Computed values

1. Mn1 Nb2 (space group I4/mmm): AM05 density of states within about 0.2 eV of the Fermi level 0.541 states/eV per atom, mean Fermi velocity 5.662 10⁵ m/s
2. La1 Mg1 Ni1 (space group C2/m), at a pressure of 2 GPa: GGA-PBEsol density of states within about 0.2 eV of the Fermi level 0.784 states/eV per atom